First-principles data

tetragonal BaRuRhP2 (I-4m2)
functional: r2SCAN meta-GGA
N(E) within ~0.2 eV of E_F: 0.332 states/eV per atom

rhombohedral YScAsTe (R3m), (11-20)-oriented surface, 4.0 Å film
functional: HSEsol
N(E) within ~0.2 eV of E_F: 0.526 states/eV per atom